{"formula": "CCH2CHCC/Ir(100)", "xc": "rev-vdW-DF2", "remark": "this method missed its lab check", "E_form using CH4 gas and H2 gas as references [eV]": 4.40}
{"formula": "V_Si near the SiO2/4H-SiC(1-100) interface", "case": "1.1 Å into the 4H-SiC from interface 2, at a site bonded to 3 C + 1 O, Fermi level at the VBM of 4H-SiC, against Si", "xc": "HSE", "remark": "one site in one model; includes a wider rearrangement of the stack; its rebonding leaves an atom further out short of a bond; a broken-symmetry spin state; not checked against measurements", "defect formation energy E_f for q = -1 [eV]": 10.28, "defect formation energy E_f for q = -2 [eV]": 12.55}